crystal	space group	case	functional	remark	result
an isolated pair of neutral H and C atoms	-	lowest electronic state found, relative to the separate atoms	scalar-relativistic CCSD(T)	not checked against measurements	interaction energy ΔE_int at 0.6 Å 9.485 eV; interaction energy ΔE_int at 0.7 Å 2.886 eV; interaction energy ΔE_int at 0.8 Å -0.655 eV; interaction energy ΔE_int at 0.9 Å -2.471 eV
O2 adsorbed on Ru(10-15) precovered with 8.9 O per nm²	-	1.35 nm² cell	RPBE//rev-vdW-DF2	the same calculation in rev-vdW-DF2 missed its lab check on clean surfaces; the layer rearranges into a higher form than its reference, and a lower one may exist; the search may have missed a lower arrangement of the layer	energy of adsorption (negative = exothermic) -0.70 eV
bare Rh(111)	-	surface Rh atom (bonded to 9 Rh, and to C and W of the adsorbate; level with the adsorbate-free surface's top heavy atom; one of 3 alike) beside the adsorbed product of the step W(CO)5* → W(CO)4* + CO* (earlier: W(CO)6 dissociates at its bond to CO), coverage 1.01 per nm²	RPBE ΔSCF on r2SCAN+rVV10 geometries	its lab check passed, but had no case like this; the product may have lower forms	binding energy Eb of the rhodium 3d5/2 level with respect to the Fermi energy after calibration to one experimental line 307.19 eV; binding energy offset of the rhodium 3d5/2 photoemission peak from the substrate's own peak -0.03 eV
splitting of adsorbed SiH3Br into adsorbed SiH3 and one bromine adatom on the silicon-terminated (210) face of TiSi (axis lengths b < c < a)	-	-	harmonic transition-state theory on r2SCAN+rVV10//rev-vdW-DF2	the same calculation in rev-vdW-DF2 missed its lab check on barriers; it probably has a faster way to split	log10(kf/s⁻¹) at 200 °C 12.4; log10(kf/s⁻¹) at 300 °C 12.4; log10(kf/s⁻¹) at 400 °C 12.4; log10 of the reverse rate constant in s⁻¹ at 300 °C, per site at unit coverages 10.4; log10 of the reaction probability per incident gas molecule at 300 °C 0.0
AlN(10-10), with one OH on each top Al and one H on each top N	-	reaction O-H* + SiMe3(NMe2) → O-SiMe3* + HNMe2 (first ligand exchange), 0.93 nm² cell	RPBE//r2SCAN+rVV10	r2SCAN+rVV10 missed its lab check on barriers	Ea (relative to the adsorbed state) 1.23 eV; transition-state energy relative to the separated reactants 1.53 eV; reverse reaction barrier relative to the adsorbed product state 1.43 eV; overall kinetic barrier for reaction and desorption (largest cumulative climb between any state and a later one) 1.53 eV
Cu	No. 225	interstitial phosphorus (P_i) diffusion, in 1 bar PH3 + 1 bar H2, dilute limit assumed, compound phases excluded	r2SCAN+rVV10 + harmonic transition-state theory on rescaled r2SCAN geometries and vibrations	not checked against measurements	base-10 logarithm of the permeability in atoms per meter per second at 100 °C -16.4; base-10 logarithm of the permeability in atoms per meter per second at 400 °C 1.4; base-10 logarithm of the permeability in atoms per meter per second at 800 °C 9.9
CHCCH(ads) on RuAl(100) with Al termination	-	-	rev-vdW-DF2	this method missed its lab check	formation energy relative to CH4(g) and H2(g) 4.24 eV
hydroxylated α-Al2O3(0001) surface with 15.3 bridging OH groups per nm²	-	surface O atom (bonded to H and 2 Al, and to Mo of the adsorbate; level with the adsorbate-free surface's top heavy atom) beside the adsorbed product of the step O-H* + O-MoF5* → (O)2MoF4* + HF (earlier: MoF6 binds at O-H and loses F as HF), adsorbate coverage of 0.73 per nm²	PBEsol ΔSCF on r2SCAN+rVV10 geometries	its lab check passed, but had no case like this; the product may have lower forms	O 1s XPS peak position on a binding-energy scale zeroed at the adsorbate-free surface's vacuum level and calibrated with one measured line 536.33 eV; binding energy offset of the oxygen 1s photoemission peak from the substrate's own peak 1.99 eV